Calculated properties

A surface Hf atom (bonded to 6 O, and to Cl of the adsorbate; 1.9 Å below the adsorbate-free surface's top heavy atom; one of 2 alike) beside the adsorbed product of the step O-H* + Si2Cl6 → O-Si(SiCl3)Cl2* + HCl (SiCl3 = trichlorosilyl) on hydroxylated monoclinic HfO2(-111) surface (2.3 terminal OH/nm², 2.3 bridging OH/nm²) (surface coverage 0.76 nm⁻²) was studied in HSE06 ΔSCF on r2SCAN+rVV10 geometries (remark: its lab check passed, but had no case like this; its calibration, in a metal, may not carry over; the product may have lower forms; less sure, as electrons probably drifted into a level that the hole pulls down; less sure for a transition metal in a compound), where its Hf 4f7/2 core ionization energy (relative to the vacuum level of the surface with no adsorbate, calibrated using one experimental peak) equals 21.50 eV.
the transition state of the gas-phase protolysis Rh(Me-amd)(CO)2 + HCOOH → Rh(HCOO)(CO)2 + HMe-amd (singlet path; HMe-amd: N,N'-dimethylacetamidine, Me-amd: N,N'-dimethylacetamidinate) was studied in ωB97X-D3(BJ), where its imaginary frequency magnitude equals 47 1/cm and its Hirshfeld fragment charge (first reactant) equals 0.38 e.
Within r2SCAN+rVV10, methanethiol adsorbed on clean TiN(100) surface (lateral cell area: 1.16 nm²) (remark: not checked against measurements) is found to have a molecular adsorption energy (negative if bound) of -0.80 eV.
Within ωB97M-V/C-PCM//B3LYP-D4, the aqueous cleavage of the Si-O bond of SiF3-OSi(OH)3 (a cluster model of SiO2) by F⁻ with NH4⁺ (3 further explicit waters, etchant at 1 mol/L, its parts already together, associative path) (remark: this method missed its lab check; in ωB97M-V/SMD it lies below a neighboring minimum, so is no barrier from that side) is found to have a Gibbs energy ΔG of transition state 3 (involving 2 hydrogen transfers) at 25 °C referenced to the reactants at infinite separation of 4.0 kJ mol⁻¹ and a Gibbs free energy of the fourth transition state (H transfer) relative to the separated reactants at 25 °C of 0.4 kJ mol⁻¹.